HSE06 hybrid DFT run on Si0.5Ge0.5 biaxially strained to match the underlying Si(001) substrate, Ge atom (bonded to 4 Si at 2.40 to 2.60 Å; 3.6 Å from the defect's centre; 0.9 Å into the Si0.5Ge0.5 from the interface) at a Si vacancy (charge -2; 3.5 Å into the Si0.5Ge0.5 from the interface) in a stack (remark: one small model of the interface) finished: intrinsic-atomic-orbital (IAO) charge of Ge (ground state) = -0.17 e
HSE06 hybrid DFT run on (001)Ge/GeO2 structure, Ge atom (bonded to 1 F at 1.73 Å, 1 O at 1.74 Å and 2 Ge at 2.43 to 2.47 Å; bonded to the added F; 0.9 Å into the Ge from the interface) at a Ge dangling bond (backed by two Ge and one O) with added F (charge 0; 0.1 Å into the Ge from the interface) in a stack (remark: one small model of the interface) finished: intrinsic-atomic-orbital (IAO) charge of Ge (ground state) = 1.00 e